Computed values

crystal  space group  case  theory  ⟨d(B–Ge)⟩ (defect B, 3 neighbors, 64-site cell, 1 k-point) [Å]
diamond-cubic Ge  Fd-3m  B on Ge's site next to Sb on Ge's site, at the measured lattice, charge 0, C3v symmetry  RPBE  2.127